With MACE-MPA-0 (machine-learned potential), we obtain for intermetallic VRh6In (space group P4/mmm, #123) a C44 of 119.1 GPa, a νH of 0.294, an isotropic aggregate VP of 5.713 km/s, a transverse acoustic velocity vT in polycrystalline form of 3.086 km/s and a θD from elastic constants of 419.1 K.